With BEEF-vdW, we obtain for the (100) surface of V5GaAl2 [I4/mmm] (7.3 Å film) (remark: doubtful: it includes the strain energy of another functional's geometry) a surface energy of 2.04 J/m2.
Calculations on PdPt₃W₂ [Pmm2, no. 25] with DFT (LDA) (remark: doubtful: it includes the strain energy of another functional's geometry) yield an energy of formation of -0.32 eV/atom.
With hybrid DFT (HSE06), we obtain for a (110)-oriented MoW₂Ta surface [Fm3̄m, no. 225] (slab thickness = 4.5 Å) a density of states within about 0.2 eV of the Fermi level of 0.608 states/eV per atom.
With MACE-MPA-0 (machine-learned potential), we obtain for ZnCdLa₂SbPO₂ [I2₁2₁2₁, no. 24] a bulk modulus of 72 GPa.
Calculations on a Ga atom occupying a Zn lattice site (Ga_Zn) in ZnFe₄Ti [F4̄3m, no. 216] (1-in-4 replacement) with r²SCAN+rVV10 (remark: doubtful) yield a density of states within about 0.4 eV of the Fermi level of 0.752 states/eV per atom, a spin polarisation near the Fermi level of -35.73 %, a net spin moment of the cell of 28.72 μB and a largest spin moment on one atom of 2.332 μB.
With MACE-MPA-0 (machine-learned potential), we obtain for Ta₂HfGe₂ [P4/mbm, no. 127] a volume of 17.2 Å³/atom.
With DFT (r2SCAN), we obtain for neutral Pd on the Y site (Pd_Y) in Pd₉TiY₂ [P4/mmm, no. 123] (24-atom simulation cell) a density of states within about 0.4 eV of the Fermi level of 0.568 states/eV per atom.
With MACE-MPA-0+D3(BJ) (machine-learned potential), we obtain for BiYO₃ [R3c, no. 161] a volume of 15.8 Å³/atom.